Calculated properties

URuB4 (Cmmm)
functional: r2SCAN
density of states within about 0.4 eV of the Fermi level: 0.831 states/eV per atom